Calculated properties

clean (0001) face of beta-Si3N4, etch step *NH + HBr(g) → Br (on 1 Si) + *NH-H (HBr splitting its H-Br bond; once the site has reacted with 1 HBr), simulation cell of 1.50 nm² / r2SCAN+rVV10 (remark: the surface is metastable, as it has a lower form) / length of the newly formed N–H bond in the product 1.04 Å
OH-terminated a-MoO3 (4.1 OH/nm²) as a model for molybdenum native oxide, reaction SiMe2(NMe2)2 → SiC6H18N2(H)* (in which the surface's O-H bond parts, with what it took from the surface in brackets; SiMe2(NMe2)2 = bis(dimethylamino)dimethylsilane), A = 1.46 nm² per cell / r2SCAN+rVV10 (remark: one patch of a glass that a learned potential made) / length of the new N-H bond in the product 1.05 Å
amorphous TiO2 with 4.1 OH/nm², reaction pyridine → C5H5N(H)* (in which the surface's O-H bond parts, with what it took from the surface in brackets), A = 1.46 nm² per cell / r2SCAN+rVV10 (remark: one patch of a glass that a learned potential made) / length of the new N-H bond in the product 1.07 Å